crystal, symmetry, functional, result
TlTcCl4, "C2/m, monoclinic", r²SCAN, formation energy -1.02 eV/atom
NiMnSe2, "R3m, rhombohedral", r²SCAN, largest atomic moment 4.11 μB; magnetisation 0.41 T; size of the spin polarisation at Fermi level 63 %; lead of parallel spins over the best other order 9.4 meV per magnetic atom
Cm2Zr3O9, "P1, triclinic", HSE, calculated band gap 4.31 eV
Ni5Zr3Te6, "P31m, trigonal", r²SCAN+rVV10, density 6.88 g/cm³; energy above competing phases 66 meV/atom; cohesive energy 4.72 eV/atom; states at Fermi level 0.08 per eV per atom